DFT results

At the r²SCAN level, Mo [Im-3m] (in uniaxial strain normal to (111), lateral lattice held) shows a tensile Cauchy stress σ at a strain of 1.2% of 4.64 GPa, a tensile Cauchy stress σ at a strain of 3% of 10.9 GPa, a tensile Cauchy stress σ at a strain of 6% of 19.6 GPa, a tensile Cauchy stress σ at a strain of 9% of 26.3 GPa and a tensile Cauchy stress σ at a strain of 12% of 31.4 GPa.
According to PBEsol + defect scattering theory, antisite Si on the Pt sublattice in PtSi (platinum silicide) [Pnma, no. 62] (remark: not checked against measurements; the crystal distorts easily, so it may depend on the cell) has an isotropic average of the dilute-limit defect resistivity per at.% of 49.4 μΩ cm per at.%, a specific residual resistivity along the a axis (dilute limit) of 46.5 μΩ cm per at.%, a residual resistivity increase per at.% of defects along [010], dilute limit of 44.4 μΩ cm per at.% and a dilute-limit defect resistivity per at.% for current along c of 57.3 μΩ cm per at.%.
According to DD-r²SCAN, the complex formed by a N vacancy and a Si vacancy in β-silicon nitride (in its lowest form at each charge) (remark: not checked against measurements) has a relaxation volume of the defect with charge 0 of 5.9 Å^3.
At the LAK on r²SCAN geometries level, a Zn atom (bonded to 5 O; to 3 O without the defect; 2.26 Å from the defect) at an O vacancy holding one H (charge +1; as H on metal; the missing O was bonded to 1 In and 3 Zn; nearest metals Zn at 1.9 Å, Zn at 2.3 Å, In at 2.6 Å, Zn at 2.9 Å and Ga at 3.2 Å) in a-InGaZnO4 model prepared by cooling at 270 K/ps (remark: such values missed their lab check; a learned potential made the glass; includes a lasting rearrangement of the glass) shows a C_Q (e²qQ/h) of ⁶⁷Zn of 28.8 MHz.
According to HSE, Mg2Ni3P [R-3m, no. 166] (r2SCAN structure) has a ballistic conductance per unit area across the (0001) plane of 0.913 ×10¹⁵ S/m², a ballistic conductance per unit area across the (10-10) plane of 0.560 ×10¹⁵ S/m², a ballistic conductance per unit area across the (11-20) plane of 0.549 ×10¹⁵ S/m² and a ballistic conductance per unit area across the (10-11) plane of 0.574 ×10¹⁵ S/m².
At the harmonic transition-state theory on rev-vdW-DF2 level, the reaction CH2CCH2* + O* → CH2CCH* + OH* on Ir(111) (remark: this method missed its lab check on barriers) shows a log10(kf/s⁻¹) at 200 °C, per site at unit coverages of -0.4, a log10(kf/s⁻¹) at 300 °C, per site at unit coverages of 2.0, a log10(kf/s⁻¹) at 400 °C, per site at unit coverages of 3.6 and a log10(k_rev/s⁻¹) at 300 °C, per site at unit coverages of 2.7.
According to ωB97M-V//ωB97X-D3(BJ), the gas-phase dissociative electron attachment e⁻ + ZrCl3(OMe) → ZrCl2(OMe) + Cl⁻ (remark: not checked against measurements) has a thermochemical reaction threshold ΔE(0 K) of 1.39 eV.
At the r²SCAN on PBEsol geometries level, substitutional Ge (Al site) at the 1/2⟨110⟩ dislocation of edge character in Al (aluminum) [Fm-3m, no. 225] (Burgers vector 1/2⟨110⟩, line along ⟨112⟩, glide plane (111), one defect per 9.8 Å of line) (remark: this method missed its lab check) shows a dislocation binding energy Eb (Eb > 0 means attraction) of 0.17 eV.